With r2SCAN meta-GGA, we obtain for Ta2Pt3Zn (space group P4/mmm) a mean Bader basin volume (Ta) of 13.2 Å³, a mean Bader basin volume (Pt) of 18.6 Å³ and a mean Bader basin volume (Zn) of 10.6 Å³. Calculations on monoclinic AuLa$_{3}$C (space group C2/m, no. 12) with r2SCAN meta-GGA yield an elastic constant (C44) of 16.9 GPa, an elastic constant (C55) of 22.2 GPa, an elastic constant (C66) of 19.2 GPa, an elastic constant (C15) of 3.4 GPa, an elastic constant (C25) of 6.7 GPa and an elastic constant (C35) of 13.5 GPa.